Computed values

* missing O atom with N added, near the boundary of amorphous Al2O3 on amorphous InGaZnO4, in the amorphous InGaZnO4, 0.2 Å away from interface 1: r2SCAN (remark: one site in one model; a lower structure may be missing; not checked against measurements) binding energy of N relative to a free N atom (positive if bound), Fermi level at the CBM of amorphous InGaZnO4 3.48 eV